Simulation summary

BLYP+D3(BJ) run on Cs2PoI6 (111) surface (Fm-3m), d_slab = 6.8 Å finished: conduction band minimum below the vacuum level = 3.78 eV